Calculated properties

Within MVS, GdCuMnGe₂ (gadolinium copper manganese germanide) (I-4m2, no. 119) (-3.6% biaxial strain in the (100) plane, other dimensions held) is found to have a density of states within about 0.2 eV of the Fermi level of 0.390 states/eV per atom, a spin polarisation near the Fermi level of -38.14 % and a largest spin moment on one atom of 6.841 μB.